DFT results

MgZn2-type Ru2Zr
functional: DFT (r2SCAN)
remark: metallic, and in good metals electrons carry most of the heat
κel at 300 K from the Wiedemann–Franz relation: 6.3 W/(m·K)
Pugh ratio (K/G): 3.45
longitudinal sound velocity: 5.70 km s⁻¹
sound velocity vT (shear mode): 2.61 km s⁻¹
mean sound velocity vm: 2.94 km s⁻¹
Debye characteristic temperature: 345 K
κ_min: 0.94 W/(m·K)

PdMoV2 (P4/nmm, tetragonal)
functional: DFT (r2SCAN)
remark: metallic, and in good metals electrons carry most of the heat
κel at 300 K from the Wiedemann–Franz relation: 33 W/(m·K)
Pugh ratio (K/G): 4.15
longitudinal sound velocity: 5.61 km s⁻¹
sound velocity vT (shear mode): 2.39 km s⁻¹
mean sound velocity vm: 2.71 km s⁻¹
Debye characteristic temperature: 332 K
κ_min: 0.98 W/(m·K)

CuZnAl4 (I41/amd)
functional: DFT (r2SCAN)
remark: metallic, and in good metals electrons carry most of the heat
κel at 300 K from the Wiedemann–Franz relation: 100 W/(m·K)
Pugh ratio (K/G): 1.66
longitudinal sound velocity: 6.46 km s⁻¹
sound velocity vT (shear mode): 3.73 km s⁻¹
mean sound velocity vm: 4.14 km s⁻¹
Debye characteristic temperature: 485 K
κ_min: 1.2 W/(m·K)

Ni2CaSi (R-3m, rhombohedral)
functional: DFT (r2SCAN)
remark: metallic, and in good metals electrons carry most of the heat
κel at 300 K from the Wiedemann–Franz relation: 74 W/(m·K)
Pugh ratio (K/G): 2.19
longitudinal sound velocity: 5.65 km s⁻¹
sound velocity vT (shear mode): 3.01 km s⁻¹
mean sound velocity vm: 3.36 km s⁻¹
Debye characteristic temperature: 390 K
κ_min: 0.99 W/(m·K)

Sn2Ag2Ca2Ba (R-3m, rhombohedral)
functional: DFT (r2SCAN)
remark: metallic, and in good metals electrons carry most of the heat
electronic thermal conductivity at 300 K from the Wiedemann–Franz law (PBEsol+SOC): 12 W/(m·K)
Pugh ratio (K/G): 1.52
longitudinal sound velocity: 3.71 km s⁻¹
sound velocity vT (shear mode): 2.20 km s⁻¹
mean sound velocity vm: 2.43 km s⁻¹
Debye characteristic temperature: 233 K
κ_min: 0.47 W/(m·K)

D03 Mg3Y
functional: DFT (r2SCAN)
remark: metallic, and in good metals electrons carry most of the heat
κel at 300 K from the Wiedemann–Franz relation: 54 W/(m·K)
Pugh ratio (K/G): 1.44
longitudinal sound velocity: 5.47 km s⁻¹
sound velocity vT (shear mode): 3.29 km s⁻¹
mean sound velocity vm: 3.64 km s⁻¹
Debye characteristic temperature: 373 K
κ_min: 0.80 W/(m·K)

SmIrIn2 (Cmcm)
functional: DFT (r2SCAN)
remark: metallic, and in good metals electrons carry most of the heat
κel at 300 K from the Wiedemann–Franz relation: 21 W/(m·K)
Pugh ratio (K/G): 2.98
longitudinal sound velocity: 3.69 km s⁻¹
sound velocity vT (shear mode): 1.78 km s⁻¹
mean sound velocity vm: 2.00 km s⁻¹
Debye characteristic temperature: 211 K
κ_min: 0.51 W/(m·K)

Rh2Sm3 (R-3, rhombohedral)
functional: DFT (r2SCAN)
remark: metallic, and in good metals electrons carry most of the heat
κel at 300 K from the Wiedemann–Franz relation: 4.3 W/(m·K)
Pugh ratio (K/G): 3.62
longitudinal sound velocity: 3.30 km s⁻¹
sound velocity vT (shear mode): 1.48 km s⁻¹
mean sound velocity vm: 1.67 km s⁻¹
Debye characteristic temperature: 172 K
κ_min: 0.41 W/(m·K)

V6C5 (P3112, trigonal)
functional: DFT (r2SCAN)
remark: metallic, and in good metals electrons carry most of the heat
Wiedemann–Franz estimate of the electron thermal conductivity in PBEsol at 300 K: 13 W/(m·K)
Pugh ratio (K/G): 1.35
longitudinal sound velocity: 9.36 km s⁻¹
sound velocity vT (shear mode): 5.71 km s⁻¹
mean sound velocity vm: 6.31 km s⁻¹
Debye characteristic temperature: 881 K
κ_min: 2.5 W/(m·K)

ScO (Pmmn, orthorhombic)
functional: DFT (r2SCAN)
remark: metallic, and in good metals electrons carry most of the heat
κel at 300 K from the Wiedemann–Franz relation: 18 W/(m·K)
Pugh ratio (K/G): 2.29
longitudinal sound velocity: 7.80 km s⁻¹
sound velocity vT (shear mode): 4.10 km s⁻¹
mean sound velocity vm: 4.58 km s⁻¹
Debye characteristic temperature: 561 K
κ_min: 1.5 W/(m·K)

Ga2MgSc2 (P4/mbm, tetragonal)
functional: DFT (r2SCAN)
remark: metallic, and in good metals electrons carry most of the heat
κel at 300 K from the Wiedemann–Franz relation: 18 W/(m·K)
Pugh ratio (K/G): 1.63
longitudinal sound velocity: 5.69 km s⁻¹
sound velocity vT (shear mode): 3.31 km s⁻¹
mean sound velocity vm: 3.67 km s⁻¹
Debye characteristic temperature: 403 K
κ_min: 0.93 W/(m·K)

Rh2As (Fm-3m)
functional: DFT (r2SCAN)
remark: metallic, and in good metals electrons carry most of the heat
κel at 300 K from the Wiedemann–Franz relation: 160 W/(m·K)
Pugh ratio (K/G): 2.65
longitudinal sound velocity: 5.60 km s⁻¹
sound velocity vT (shear mode): 2.81 km s⁻¹
mean sound velocity vm: 3.15 km s⁻¹
Debye characteristic temperature: 377 K
κ_min: 1.0 W/(m·K)